aminated monoclinic HfO2(001) (bridging NH2: 3.8 nm⁻², bridging OH: 3.8 nm⁻²), surface Hf atom (bonded to 5 O and N, and to Cl of the adsorbate; 1.2 Å below the adsorbate-free surface's top heavy atom) beside the adsorbed product of the step N-H* + HfCl4 → N-HfCl3* + HCl, surface concentration Γ = 0.95 nm⁻²; r2SCAN ΔSCF on r2SCAN+rVV10 geometries (remark: its lab check passed, but had no case like this; the surface is metastable, as it has a lower form; its calibration, in a metal, may not carry over; the product may have lower forms; less sure for a transition metal in a compound); core-level Hf 4f7/2 binding energy (from the vacuum level of the adsorbate-free surface, calibrated to one measured line) 20.59 eV